Ti-substituted NiAl(100) (Al-terminated, one Al → Ti, site depth 5.7 Å) by rev-vdW-DF2 => vertical offset of Ti above the highest atoms of the clean substrate -5.71 Å, distance of Ti from the ideal lattice position 0.02 Å, shortest Ti–Ni distance 2.49 Å, shortest Ti–Al distance 2.89 Å, Bader charge on Ti 1.24 e, largest atomic displacement in the host lattice 0.05 Å